DFT results

Q: What does HSE06 give for an O vacancy near the interface of nitrided SiO2 on 4H-SiC(11-20) (layer: amorphous SiO2, distance from interface 1: 2.0 Å, bonded atoms: 2 Si) (remark: one site in one model; one charge is only metastable; this method missed its lab check)?
A: The (+1/0) charge transition level above the VBM of amorphous SiO2 is 1.70 eV and the trap depth below the conduction band of amorphous SiO2, +1/0 transition is 5.77 eV.

Task: estimate the HSE06 result for Si on Hf's site near the interface of monoclinic HfO2(001) on amorphous SiO2 (1.3 Å into monoclinic HfO2 from interface 1, site bonded to 7 O) (remark: one site in one model; a metastable level; this method missed its lab check).
Answer: (0/-1) charge transition level above the VBM of amorphous SiO2 6.01 eV, trap depth below the conduction band of amorphous SiO2, 0/-1 transition 1.46 eV, Et − EV (-1/-2, m-HfO2) 4.75 eV, (-1/-2) charge transition level below the CBM of monoclinic HfO2 0.93 eV, (-1/-2) charge transition level above the VBM of amorphous SiO2 5.30 eV and trap depth below the conduction band of amorphous SiO2, -1/-2 transition 2.17 eV

Q: What does HSE06 give for N substituting for O near the SiO2/GaN interfaces on both polar faces (SiO2/GaN interface #2 (N-polar, (000-1)), 1.2 Å on the amorphous SiO2 side, bonded to 2 Si) (remark: one site in one model; includes a wider rearrangement of the stack; not converged with the cell's size; this method missed its lab check)?
A: The (+1/-1) charge transition level above the VBM of amorphous SiO2 is 3.24 eV and the trap depth below the conduction band of amorphous SiO2, +1/-1 transition is 4.24 eV.